Simulation summary

wurtzite BP [P63mc], +2% biaxial strain in the (0001) plane, other dimensions held
functional: PBEsol
mean distance to the nearest neighbour: 1.982 Å
shortest distance from B to its first shell of neighbours: 1.982 Å
longest distance from B to its first shell of neighbours: 1.984 Å

Tl<sub>2</sub>CdCl<sub>4</sub> [I4/mmm], same cell size and shape as Cs<sub>2</sub>CdCl<sub>4</sub>
functional: r2SCAN
mean distance to the nearest neighbour: 2.871 Å
mean distance from the Tl site to its 9 nearest neighbours: 3.621 Å

Pt<sub>3</sub>In [Pm-3m], same cell size and shape as Ag<sub>3</sub>In
functional: PBEsol
mean distance to the nearest neighbour: 2.927 Å
mean distance from the Pt site to its 12 nearest neighbours: 2.927 Å

tetragonal BaO<sub>2</sub>, [110]–[001] shear strain: +1.5%
functional: r2SCAN
mean distance to the nearest neighbour: 1.889 Å
longest distance from Ba to its first shell of neighbours: 2.795 Å